crystal, space group, system, method, remark, result
diamond-cubic germanium, Fd-3m, "defect pair of a substitutional In atom and a substitutional Si atom, at the measured lattice, charge -1, C3v symmetry, local vibrational mode: the 2nd highest of 2, mainly a stretch of In-Si", r²SCAN, -, Δω_harm (²⁸Si→³⁰Si at defect Si) -10.8 cm-1
B3 aluminum arsenide, -, "As-site C, charge -1, Td symmetry, local vibrational mode: the highest of 4, 3-fold degenerate", r²SCAN, -, harmonic isotope shift ν(¹³C) − ν(¹²C) for substitution of the defect C atom -19.9 cm-1
4H-silicon carbide, -, "defect pair of Si-site B and Si-site Mg, 4H polytype, charge -2, C1 symmetry, local vibrational mode: the highest of 3, mostly of atoms other than the defect's B, in a phonon gap", r²SCAN, "its lab check passed, but had no case like this", Δω_harm (¹¹B→¹⁰B at defect B) 2.4 cm-1
rutile SnO2, P42/mnm, "In on Sn's site next to N on O's site, charge +4, C1 symmetry, local vibrational mode: the highest of 4, mainly a stretch of O-N", r²SCAN, "its lab check passed, but had no case like this", isotopic shift in harmonic frequency on replacing the defect's ¹⁴N with ¹⁵N -22.0 cm-1; harmonic isotopic shift on replacing ¹⁶O with ¹⁸O at a site 1.26 Å from the defect's N -26.0 cm-1
cubic diamond (carbon), -, "defect pair of a substitutional Ge atom and a substitutional N atom, charge -1, Cs symmetry, local vibrational mode: the only one", r²SCAN, -, isotopic shift in harmonic frequency on replacing the defect's ¹⁴N with ¹⁵N -23.7 cm-1
HfZrO4, Pc, "Al on Zr's site next to N on O's site, polar orthorhombic phase, Hf and Zr in alternate (001) planes, charge +1, at a 3-fold site of O, C1 symmetry, local vibrational mode: the only one, mainly a stretch of O-N", r²SCAN, "its lab check passed, but had no case like this", isotopic shift in harmonic frequency on replacing the defect's ¹⁴N with ¹⁵N -15.1 cm-1; harmonic isotopic shift on replacing ¹⁶O with ¹⁸O at a site 1.43 Å from the defect's N -25.4 cm-1
alpha-gallium nitride, -, "defect pair of N-site F and N-site P, charge +2, Cs symmetry, local vibrational mode: the highest of 4, in a phonon gap", r²SCAN, "its lab check passed, but had no case like this", Δω_harm (¹⁴N → ¹⁵N at a nearby N site) -4.5 cm-1
2H-tungsten diselenide, -, "defect pair of Se-site N and Se-site P, 2H polytype, at the measured lattice, charge 0, C1 symmetry, local vibrational mode: the highest of 7", r²SCAN, -, isotopic shift in harmonic frequency on replacing the defect's ¹⁴N with ¹⁵N -19.9 cm-1
anatase titanium dioxide, -, "defect pair of Ti-site Al and O-site N, charge +4, C1 symmetry, local vibrational mode: the highest of 4", r²SCAN, "its lab check passed, but had no case like this; the structure may be metastable in r2SCAN", isotopic shift in harmonic frequency on replacing the defect's ¹⁴N with ¹⁵N -24.1 cm-1
A-lanthanum oxide, -, "defect pair of the La vacancy and the H interstitial, charge -2, C1 but nearly Cs symmetry, local vibrational mode: the 2nd highest of 3, a bend or wag of H across its bond to O", r²SCAN, -, harmonic isotopic shift on replacing ¹⁶O with ¹⁸O at a site 0.97 Å from the defect's H -1.7 cm-1
monoclinic zirconia, P21/c, "defect pair of interstitial O and interstitial O, charge -2, C1 symmetry, local vibrational mode: the only one, mainly a stretch of O-O", r²SCAN, "its lab check passed, but had no case like this", harmonic wavenumber shift Δν̃ of the doubly ¹⁸O-labeled defect relative to the ¹⁶O/¹⁶O defect -52.8 cm-1
zincite (zinc oxide), -, "defect pair of Zn-site Ag and Zn-site Al, charge 0, C1 symmetry, local vibrational mode: the 8th highest of 8, in a phonon gap", r²SCAN, "its lab check passed, but had no case like this", harmonic isotopic shift on replacing ¹⁶O with ¹⁸O at a site 1.75 Å from the defect's Al -5.5 cm-1
zinc-blende ZnS, -, "defect pair of the S vacancy and the H interstitial, charge -1, C2v symmetry, local vibrational mode: the highest of 3, an asymmetric Zn-H-Zn stretch", r²SCAN, "the cell may be too small; rough, as the stretch pulls hard on its neighbours", "Δω_harm (H→D at the defect) -439.0 cm-1; ν(H)/ν(D) (harmonic, H → D at the defect) 1.409"
cubic Y2O3, Ia-3, "Si on Y's site next to a vacancy of O, charge -1, C1 symmetry, local vibrational mode: the 2nd highest of 2", r²SCAN, "its lab check passed, but had no case like this", Δω_harm (²⁸Si→³⁰Si at defect Si) -5.0 cm-1
periclase (magnesium oxide), -, "defect pair of Mg-site B and Mg-site Ga, charge 0, Cs symmetry, local vibrational mode: the highest of 3, an asymmetric O-B-O stretch", r²SCAN, "its lab check passed, but had no case like this", Δω_harm (¹¹B→¹⁰B at defect B) 40.8 cm-1
ferroelectric orthorhombic hafnium oxide, -, "defect pair of Hf-site Ti and interstitial O, charge +2, at a 3-fold site of O, C1 symmetry, local vibrational mode: the 2nd highest of 2, mainly a stretch of O-O", r²SCAN, "its lab check passed, but had no case like this", "harmonic wavenumber shift Δν̃ of the doubly ¹⁸O-labeled defect relative to the ¹⁶O/¹⁶O defect -24.3 cm-1; Δω_harm (¹⁶O → ¹⁸O, one O at 1.48 Å from the defect O) -23.5 cm-1"